rev-vdW-DF2 gives an ordered monolayer of the thiol C6HF5S (R-SH → RS* + ½ H2, R = pentafluorophenyl) on bare (110)-oriented tantalum surface (2-molecule cell, 3.26 molecules/nm²) (remark: this kind of calculation missed its lab check; a ring has leant over, and binds through its carbons) a monolayer thickness (from the uncoated surface's top atom to the molecules', not counting H) of 5.7 Å.
HSE06 on r2SCAN geometries gives a Zn atom (bonded to 4 O and 1 H; to 4 O without the defect; 2.08 Å from the defect) at an O vacancy with one H 3.6 Å away (charge -1; as H on metal; the missing O was bonded to 1 Ga and 3 Zn; the metals nearest to the vacant site are Zn at 1.2 Å, Ga at 1.6 Å, Zn at 2.4 Å, Ga at 3.0 Å and Ga at 3.5 Å) in amorphous mixed oxide of indium, gallium and zinc in the atomic proportions 1:3:2 (remark: such values missed their lab check; a learned potential made the glass; metals trap two of the electrons, and in HSE06 such forms are almost never as stable as charge +1) a quadrupole coupling C_Q of ⁶⁷Zn of 27.8 MHz.
HSE06 hybrid DFT predicts that O_{i}–Zr_{Y} in cubic O3Y2 (space group Ia-3, cubic) (charge 0, spin 1/2, on the Y site with 6 O at a mean 2.28 Å, about C1 symmetry, nucleus: O with 1 O at 2.17 Å, 1 Zr at 2.20 Å and 3 Y at 2.27 to 2.48 Å, 2.17 Å from the atom with the most spin) (remark: this charge is never the stable one) has a principal ¹⁷O hyperfine value (smallest in size) of -14.5 MHz, a principal ¹⁷O hyperfine value (middle in size) of -15.2 MHz, a principal ¹⁷O hyperfine value (largest in size) of -182 MHz and a core-polarization part of the isotropic ¹⁷O hyperfine coupling of 48.0 MHz.
HSE06-D3(BJ)//r2SCAN+rVV10 gives the reaction Zr(THF)* + 4 F* → Zr vacancy + ZrF4(THF)(g) at a top Zr atom (originally bonded to 6 F; already out on the surface, 6.4 Å from its lattice site) on fluorinated monoclinic ZrO2(-111), with 18.0 F per nm² (in a rebuilt form of the surface, 1.33 nm² cell) (remark: not checked against measurements; includes a rearrangement of the surface; the surface has many rebuilt forms, and lower ones may exist; the surface is metastable, as it has a lower form) a desorption energy of the etch product of 3.11 eV.
r2SCAN+rVV10 predicts that the etch step (*C)SiF3 + HF(g) → *CH + SiF4(g) (HF breaking the last Si-C back bond; once the site has reacted with 2 HF) on hydrogen-terminated 4H-SiC(0001) with one Si-H bond per top-layer Si atom (computational cell spanning 0.98 nm² in the surface plane) (remark: not checked against measurements; on the hexagonally stacked one of this polytype's two terraces) has an adsorption energy before reaction (negative if bound) of -0.23 eV.
r2SCAN meta-GGA predicts that Mn substituting for Cu at the coincidence interface of Al-terminated θ-CuAl2(001) with Ti(0001) (substituted for Cu at a distance of 2.2 Å from the interface, solute areal density 1/(1.08 nm²), lattice-matched with 3:15 surface cells at a relative rotation of 15°, Ti lattice strained 0.1% and -3.6%) (remark: not checked against measurements; an idealized interface, with no sites tried inside the Ti; the partner has distorted; the host has moments that may be an artifact; the interface was relaxed in a higher electronic state) has a segregation energy from a substitutional site in bulk CuAl2 (negative if bound) of 0.06 eV.
HSE06 on r2SCAN geometries predicts that an O atom (bonded to 1 In and 3 Zn; 2.99 Å from the defect) at an O vacancy (charge +2; the missing O was bonded to 2 In and 1 Zn; nearest metals In at 2.4 Å, In at 2.4 Å, Zn at 2.7 Å, Zn at 3.0 Å and Zn at 3.4 Å) in a-InZnO (In:Zn = 1:3) (remark: such values missed their lab check; a learned potential made the glass) has a quadrupole coupling C_Q of ¹⁷O of 2.44 MHz.
dielectric-dependent r2SCAN hybrid on r2SCAN geometries gives zinc interstitial at the Ga-core 90-degree Shockley partial in GaSb (space group F-43m, cubic) (Burgers vector 1/6⟨112⟩, line along ⟨110⟩, glide plane (111), core structure: glide set, with the double-period reconstruction, one defect per 17.3 Å of line) (remark: the same calculation in r2SCAN missed its lab check in Si; an electronic state is unsure) a binding energy to the dislocation (positive if they attract, charge 0) of 0.74 eV.
DD-r2SCAN gives Li_{Ga}–Fe_{Ga} in β-Ga2O3 (space group C2/m, monoclinic) (most stable configuration of each charge state) (remark: the supercell may bias an open shell's anisotropy; not checked against measurements) a slope of the formation energy with tensile biaxial strain in the (001) plane (charge 0) of 17 meV/% and a slope of the formation energy with tensile strain under uniaxial stress along [100] (charge 0) of 23 meV/%.
HSE06 hybrid DFT predicts that Ir_{Al} in AlAs8Ga7 (space group F-43m, cubic) (ordered phase of the alloy) (remark: spin-orbit coupling matters here, and is left out; less sure for a partly filled d or f shell; a charge may not be stable; a lower state may be missing) has a transition level above valence band (+2/+1) of 0.10 eV and a transition level below conduction band (+2/+1) of 1.38 eV.
HSE06 hybrid DFT predicts that wurtzite GaN alloyed with Sr and Hf at 8.33% and 8.33% of the cation sites, respectively (relaxed lattice parameters and positions (zero stress), one Ga40Sr4Hf4N48 SQS, no configurational averaging) (remark: the same calculation in r2SCAN+rVV10 missed its lab check) has an optical permittivity perpendicular to c of 5.37 and an optical permittivity along c of 5.53.
DFT (PBEsol) gives Ca-doped polar orthorhombic (Pca2_1) ZrO2 with Ca on 3.12% of cation sites, compensating vacancies on 1.56% and uncompensated vacancies on 3.12% of the O sites (stress-free, single Zr31CaO61 special quasirandom structure, collective polarization reversal through the nonpolar tetragonal intermediate) (remark: the same calculation in r2SCAN+rVV10 missed its lab check; real films switch at far lower fields) an intrinsic coercive field from the path's steepest slope (forward) of 7.0 MV/cm and an intrinsic coercive field from the path's steepest slope (backward) of 5.3 MV/cm.
DFT (PBEsol) predicts that random substitution of ruthenium by vanadium in Ru (space group P63/mmc, hexagonal) (12.0 for every 100 atomic sites of the perfect crystal) has a density of 12.0 g/cm³ and a volume change from the perfect crystal with as many sites (uncertain by 0.5 points or more) of -0.2 %.
LAK on r2SCAN geometries gives an In atom (bonded to 5 O; to 6 O without the defect; 3.60 Å from the defect) at interstitial H (charge -1; as H on metal; nearest metals Ga at 1.7 Å, In at 1.9 Å, Ga at 3.1 Å, Ga at 3.2 Å and In at 3.2 Å) in a-InGaO (In:Ga = 1:2) (remark: such values missed their lab check, which had only other elements; a learned potential made the glass; usually not the lowest form at this charge; includes a lasting rearrangement of the glass) a quadrupole coupling C_Q of ¹¹⁵In of 318 MHz.
HSE06 hybrid DFT predicts that P on Si's site near the interface of nitrided SiO2 on the polar faces of 4H-SiC (3.3 Å into the 4H-SiC from interface 1, the Si face, (0001), of 4H-SiC against nitrided SiO2) (remark: one site in one model; this method missed its lab check) has a transition level above valence band of 4H-SiC (+1/-1) of 3.06 eV.
DD-PBE0 on HSE06 geometries gives B on N's site in BN (space group F-43m) (charge +3, spin 1/2, about C1 symmetry, nucleus: N with 5 B at 1.58 to 1.71 Å, 1.7 Å from the atom with the most spin) (remark: this charge is never the stable one) an isotropic ¹⁴N hyperfine coupling a of 7.21 MHz, an axial ¹⁴N hyperfine coupling b (A∥ = a + 2b) of 2.31 MHz, a quadrupole coupling eQVzz/h of ¹⁴N of 2.22 MHz and a net spin on the atom (in its Voronoi cell) of 0.034 electrons.
RPBE//rev-vdW-DF2 gives the elementary step AlH(CH3)2* → AlH(CH3)* + CH3* on Al3Sc(111) (Al/Sc termination) precovered with 4.3 N(CH3)2 per nm² (1.16 nm² of surface per periodic cell) (remark: the layer rearranges into a higher form than its reference, and a lower one may exist; the barrier may be far too high, as the path may not begin at the reactant's lowest pose; the surface itself rearranges) a reverse activation barrier from the separately adsorbed products of 2.00 eV.
G0W0@ωB97X-D3(BJ)//ωB97X-D3(BJ) predicts that gaseous CoCp(CO) (name: carbonyl(cyclopentadienyl)cobalt) (remark: not checked against measurements) has a binding energy of occupied level 7 (counted from the highest, with levels of like energy grouped) of 9.0 eV, a binding energy of occupied level 8 (counted from the highest, with levels of like energy grouped) of 9.2 eV, a binding energy of occupied level 9 (counted from the highest, with levels of like energy grouped) of 9.6 eV, a binding energy of occupied level 10 (counted from the highest, with levels of like energy grouped) of 10.3 eV, a binding energy of occupied level 11 (counted from the highest, with levels of like energy grouped) of 10.7 eV and a binding energy of occupied level 12 (counted from the highest, with levels of like energy grouped) of 13.0 eV.
r2SCAN meta-GGA gives interstitial I in PtAl2 (space group Fm-3m) (most stable site, I takes a site of Pt and pushes that atom out, I next to 8 Al and 1 Pt, host Pt displaced off the lattice sites) a shortest I-Al distance of 2.84 Å, a shortest I-Pt distance of 3.38 Å and a distance of I from the nearest ideal Pt site (a vacated one) of 0.39 Å.
r2SCAN+rVV10 gives wurtzite Zn0.67Mg0.33O with Sc on 8.33% of the cation sites and compensating vacancies on 4.17% of the cation sites (stress-free, one quasi-random Zn26Mg16Sc4O48 cell, uniform polarization reversal through the layered hexagonal structure) a volume per cation site (at the transition state) of 23.51 Å³, a c/a ratio (at the transition state) of 1.505 and a calculated band gap (at the transition state) of 2.0 eV.
r2SCAN with a full core hole gives an O atom (neighbours Ga at 1.82 Å (which has 4 O), Ga at 1.84 Å (4 O), Zn at 2.09 Å (5 O)) in amorphous mixed oxide of indium, gallium and zinc in the atomic proportions 2:3:1 (quenched sample no. 5, free of defects, convolved with a 1 eV broadening function, energies calibrated on the observed peak of ZnO) (remark: not checked against measurements; a learned potential made the glass) a peak cross-section of the O K-edge absorption (1st of 4 peaks) of 1.18 Mb, a peak cross-section of the O K-edge absorption (2nd of 4 peaks) of 0.76 Mb, a peak cross-section of the O K-edge absorption (3rd of 4 peaks) of 0.54 Mb and a peak cross-section of the O K-edge absorption (4th of 4 peaks) of 0.45 Mb.
PBEsol on HSE06 geometries predicts that Na_{Mg}–Na_{Mg} in rock-salt MgO (charge -1, spin 1/2, about C2v symmetry, nucleus: Mg with 6 O at 2.09 to 2.11 Å, 3.43 Å from the atom with the most spin, mean of 2 alike) (remark: HSE06, which gave the structure, may spread the hole too far) has a quadrupole coupling eQVzz/h of ²⁵Mg of 0.47 MHz and a net spin on the atom (in its Voronoi cell) of -0.001 electrons.
HSE06-D3(BJ)//r2SCAN+rVV10 predicts that the reaction Sc* + pyridine(g) → Sc(py)* (py = pyridine) at a top Sc atom (originally bonded to 6 F) on ScF3(100) at its sixfold site (1.62 nm² cell) (remark: not checked against measurements; a state may be metastable) has a reaction energy of the ligand's uptake of -1.37 eV.
HSE06 ΔSCF on r2SCAN+rVV10 geometries predicts that a C atom (bonded to 3 H and N; one of 6 alike) of intact adsorbed ZrCp(NMe2)3 on HfO2(-111) (monoclinic, fluorinated, F coverage 18.3 nm⁻²) (adsorbed at a surface density of 0.76 × 10¹⁴ per cm²) (remark: its lab check passed, but had no case like this; the surface is metastable, as it has a lower form; partly dissociated, with a bond stretched by over 18%; a bond of the surface opens) has a core-level C 1s binding energy (from the vacuum level of the adsorbate-free surface, calibrated to one measured line) of 292.30 eV.
HSE06 ΔSCF on r2SCAN+rVV10 geometries predicts that a surface Ga atom (bonded to 3 As, and to N of the adsorbate; 0.4 Å below the adsorbate-free surface's top heavy atom) beside intact adsorbed N2H4 on clean GaAs(110) (adsorbed at a surface density of 0.74 × 10¹⁴ per cm²) (remark: its lab check passed, but had no case like this) has a core-level Ga 2p3/2 binding-energy shift (relative to the substrate's own line) of 0.05 eV.
r2SCAN meta-GGA gives GaSb (F-43m) at a substitutional Sn doping level of 2.7×10²⁰ cm⁻³ (Ga-site dopant fraction x = 1.56%) (periodic impurities in the neutral charge state, lattice vectors from r2SCAN+rVV10 before doping) (remark: not checked against measurements) a change from spin-orbit coupling in the Fermi level's depth in the band (undoped host with as many electrons in rigid bands) of -0.004 eV.
r2SCAN+rVV10 gives the reaction Si-N + H2 → Si-H + H-N of one molecule with one Si-N bond in amorphous hydrogenated silicon carbonitride (a-SiCN:H) containing 21 at.% hydrogen (Si46N32C26H28 model) (at one 1.94 Å bond picked for a low transition state, with the attacked Si bonded to 2 N and 2 C, and the leaving N to 3 Si at angles of 103° and 144° to the bond, in the product) (remark: the glass is a bond-switching model) a Bader charge of the attacked Si of 2.80 e, a Bader charge of the leaving N of -2.00 e, a Bader charge of the molecule's attacking H of -0.64 e and a Bader charge of the transferred H of 0.45 e.
HSE06-D3(BJ)//r2SCAN+rVV10 predicts that the ligand transfer F* + Ga(NMe2)3 → NMe2* + GaF(NMe2)2, which hands NMe2 to the added Al atom (originally bonded to 5 F) on α-AlF3(01-12) with one extra AlF3 formula unit (simulation cell with a 1.92 nm² cross-section parallel to the surface) (remark: not checked against measurements) has an adsorption energy before reaction (negative if bound) of -2.11 eV, a reaction energy (from the separated reactants to the adsorbed products, before desorption) of -2.14 eV and a reaction energy (from the separated reactants to the separated products, in the surface's lowest form found) of -0.37 eV.
DD-r2SCAN + one-dimensional multiphonon theory with HSE06 coupling predicts that Si_{N}–Al_{Si} in β-N4Si3 (N site, CN = 3 (Si), d_avg = 1.73 Å, M = 1 μB (q = +1), 0 μB (q = 0)) (remark: one charge is never the lowest (negative U); the pair isn't bound at some charges; such values missed their lab check badly, and real capture can be far faster) has a direct multiphonon capture cross-section at 300 K (hole capture at charge 0) of 4e-21 cm².
rev-vdW-DF2 gives gaseous Cr(C12H18)(CO)3 (C12H18 has SMILES Cc1c(C)c(C)c(C)c(C)c1C) (from the crystal with space group Pbca, 8 formula units per primitive cell) a dipole moment of 7.08 D, a lowest harmonic wavenumber of 30 cm-1 and a mean Cr-C bond length of 2.090 Å.
ωB97M-V/SMD//B3LYP-D4 gives the Zr-O bond-breaking step in the wet etch of Zr(OH)3-OSi(OH)3 (cluster model of Zr silicate) by aqueous H2O2 (O-O bond retained) (3 added explicit waters, c(etchant) = 1 mol/L, via initial addition of the new group to the metal) (remark: this method missed its lab check; the metal has fewer neighbors than in many solids, so may react far more easily than its film; the metal may hold too few waters; ωB97M-V's barriers on metals are below measured ones; forms with a further bridge, which can be much lower, were left out) a gas-phase electronic part of the Gibbs energy barrier at 25 °C of 41.8 kJ/mol, a continuum solvation part of the Gibbs energy barrier at 25 °C of 12.0 kJ/mol, a zero-point part of the Gibbs energy barrier at 25 °C of -0.9 kJ/mol, a thermal enthalpy part of the Gibbs energy barrier at 25 °C of -5.0 kJ/mol and an entropic (-TΔS) part of the Gibbs energy barrier at 25 °C of 9.0 kJ/mol.
DD-r2SCAN + one-dimensional multiphonon theory with HSE06 coupling gives Li on Ga's site next to Sc on Ga's site in wurtzite GaN (space group P63mc) (net spin 2 μB at charge 0 and 1 μB at charge -1) (remark: the spin is unsure; from an extrapolated curve; near or past the s-wave limit, so it only shows fast capture; such values missed their lab check badly, and real capture can be far faster) a direct multiphonon capture cross-section at 300 K (hole capture at charge -1) of 1.3e-13 cm².